triclinic Ru3Al2Si3 (space group P-1, #2) / r²SCAN / B/G ratio: 1.66 / vl: 7.38 km s⁻¹ / transverse sound velocity: 4.27 km s⁻¹ / average acoustic velocity: 4.74 km s⁻¹ / Debye temperature: 586 K / minimum lattice thermal conductivity: 1.5 W/m-K
Ba3Ca3Ag4 (space group Amm2) / r²SCAN (remark: metallic, and in good metals electrons carry most of the heat) / B/G ratio: 2.46 / vl: 2.86 km s⁻¹ / transverse sound velocity: 1.47 km s⁻¹ / average acoustic velocity: 1.64 km s⁻¹ / Debye temperature: 150 K / minimum lattice thermal conductivity: 0.30 W/m-K